DFT results

Crystal; Space group; System; Method; Remark; Result
ordered TiSe0.5S0.5; P-6m2; 1/1 superlattice; N12; -; atomic volume 15.0 Å3/atom
iron(II) chloride; -; sheet; r²SCAN; -; "DOS near E_F (about ±0.2 eV) 0.725 states/eV per atom; spin polarisation near the Fermi level -100 %; maximum spin magnetic moment on a single atom 3.611 μB"
SnCs2GeI6; Fm-3m; 1/1 superlattice; optB86b-vdW; doubtful: the gap is so narrow that the bands may be inverted; direction-averaged hole mass m_h (harmonic mean) 0.029 m₀
Co4Pt2Al3Ga3; Pmmm; 1 + 1 superlattice; PBEsol; -; θ_D from elastic constants 420.9 K